First-principles data

amorphous SiO2 with 4.1 OH per nm², reaction O-H* + WF6 → O-WF5* + HF at a full inhibitor layer of bis(dimethylamino)dimethylsilane (bound by SiMe2(NMe2)2 + H* → SiC4H12N* + C2H7N; 2.1 per nm²), less one molecule per cell,, 1.45 nm² cell, gas at 10 Pa / transition-state theory on rev-vdW-DF2//r²SCAN+rVV10 (remark: not checked against measurements; one patch of a glass that a learned potential made; the reference layer relaxed to a lower form; the slab has a lower form; with estimated vibrations) / common logarithm of the net per-site reaction rate in s⁻¹ at 250 °C, competition from other reactions ignored: -8.3 / common logarithm of the net per-site reaction rate in s⁻¹ at 400 °C, competition from other reactions ignored: -6.6 / common logarithm of the net per-site reaction rate in s⁻¹ at 550 °C, competition from other reactions ignored: -5.5
amorphous Si3N4 with surface densities of 4.3 NH2 and 4.3 NH per nm², reaction Ru(tmm)(CO)3 → Ru(tmm)(CO)2* + CO (Ru(tmm)(CO)3 = tricarbonyl(trimethylenemethane)ruthenium) at a full inhibitor layer of benzenethiol (bound by PhSH + NH2* → C6H5S* + NH3; 3.4 per nm²), 10 Pa gas pressure, 1.16 nm² cell / transition-state theory on optB88-vdW//r²SCAN+rVV10 (remark: not checked against measurements; a higher saddle may lie on the way; from a constrained structure, not a true saddle; its edge-sharing tetrahedra may be unusually reactive; one patch of a glass that a learned potential made; the slab has a lower form; with estimated vibrations) / common logarithm of the net per-site reaction rate in s⁻¹ at 150 °C, competition from other reactions ignored: -28.7 / common logarithm of the net per-site reaction rate in s⁻¹ at 250 °C, competition from other reactions ignored: -23.2 / common logarithm of the net per-site reaction rate in s⁻¹ at 350 °C, competition from other reactions ignored: -19.5